Simulation summary

With r2SCAN+rVV10, we obtain for BiLa3O7 (Cmcm) a bulk elastic modulus of 139 GPa.

Calculations on Co2Mn3O8 (Pmn21) with r2SCAN+U yield a magnetic moment per atom of 0.2 μB per atom.

Calculations on GaNaK2P2 (Ibam) with r²SCAN yield a magnetic moment per atom of 0.0 μB per atom.

Calculations on the (103) surface of MgAl2SiN4 (I-42m) with r2SCAN+rVV10 yield a γ_surf of 3.1 J m-2.

With r²SCAN, we obtain for a VCo2Ge(331) slab (Fm-3m) a γ_surf of 2.2 J m-2.

Calculations on Hg3TeSe2 (Cc) with HSE06+D3 yield a magnetic moment per atom of 0.0 μB per atom.

With r²SCAN, we obtain for a Bi3Ba(211) slab (Pm-3m) a γ_surf of 0.4 J m-2.

With r2SCAN+rVV10, we obtain for a PbTm2Te(001) slab (I41/amd) an E_vac − EF of 4.0 eV.

Calculations on Nb2ZrZnO8 (P2) with HSE yield a computed minimum vertical gap between the valence and conduction bands of 4.60 eV and a computed band gap in the presence of spin-orbit coupling of 4.54 eV.

Calculations on ScNaP2S6 (Fdd2) with r²SCAN yield a ρ of 2.11 g cm⁻³, an energy above the lowest-energy combination of other phases of -48 meV/atom and a crystal binding energy relative to isolated atoms of 3.98 eV per atom.

Calculations on Nb2TiZnPb4O12 (Pm) with HSE yield a computed band gap of 2.8 eV.

Calculations on CuAl3P2Se2 (P-4m2) with r²SCAN yield a formation energy of the most stable exchange antisite pair of 0.77 eV.

With r²SCAN, we obtain for NiCoY (Imma) a formation energy from the elements of -0.2 eV per atom.

With a learned potential, on slabs that it relaxed and DFT didn't, we obtain for NiSc4Te (Pnma) an average surface energy of the equilibrium crystal shape from slabs relaxed with a machine-learned potential rather than DFT of 1.26 J m-2, a fractional contribution of the dominant facet family to the Wulff surface area, using MLFF-relaxed rather than DFT-relaxed slabs of 26 %, a Wulff shape flatness (MLIP-relaxed slabs, no DFT relaxation) of 1.057, an elongation of the Wulff polyhedron based on surface slabs relaxed by a machine-learned force field instead of DFT of 1.16 and a sphericity Ψ of the Wulff construction from slabs optimized with a machine-learned interatomic potential and not with DFT of 0.95.

Calculations on SmNaF4 (P1) with r²SCAN yield a formation energy from the elements of -4.0 eV per atom.

Calculations on lutetium oxide (Ia-3) with r2SCAN+rVV10 yield a shear modulus G of 75 GPa and a Young's modulus of 195 GPa. When Lu2O3 (Ia-3) is measured, the shear modulus is 69.31 GPa (Mn2O3 type, polycrystal, 293 K, 96% dense, resonance) and the Young's modulus is 178 GPa (ceramic).